{"compound": "hexagonal lanthanum oxide", "system": "complex formed by interstitial H and a N dopant on an O site (H(i)–N(O)), charge +1, spin 1/2, on the O site with 6 La at a mean 2.73 Å, about C1 symmetry, nucleus: La with 6 O at 2.28 to 2.69 Å, 1 H at 2.52 Å and 1 N at 2.91 Å, 2.91 Å from the atom with the most spin", "method": "DD-PBE0 on HSE06 geometries", "remark": "this charge is never the stable one; the isotropic part lacks core polarization", "isotropic part of the ¹³⁹La hyperfine tensor [MHz]": 1.86, "anisotropic ¹³⁹La hyperfine coupling constant b (A∥ = a + 2b) [MHz]": 11.4}
{"compound": "HfSiO4", "space_group": "I41/amd", "system": "La on Hf's site next to La on Hf's site, charge -1, spin 1/2, about C2h symmetry, nucleus: La with 8 O at 2.27 to 2.50 Å, part of the defect, 2.33 Å from the atom with the most spin, mean of 2 alike", "method": "HSE", "remark": "the isotropic part lacks core polarization", "isotropic part of the ¹³⁹La hyperfine tensor [MHz]": -32.6, "anisotropic ¹³⁹La hyperfine coupling constant b (A∥ = a + 2b) [MHz]": 55.0}
{"compound": "monoclinic HfO2", "space_group": "P21/c", "system": "La on Hf's site next to Si on Hf's site, charge 0, spin 1/2, about C1 symmetry, nucleus: La with 7 O at 2.22 to 2.60 Å, part of the defect, 4.41 Å from the atom with the most spin", "method": "r2SCAN on HSE06 geometries", "remark": "a lower, rearranged state exists; the isotropic part lacks core polarization", "isotropic part of the ¹³⁹La hyperfine tensor [MHz]": 44.4, "anisotropic ¹³⁹La hyperfine coupling constant b (A∥ = a + 2b) [MHz]": 10.8}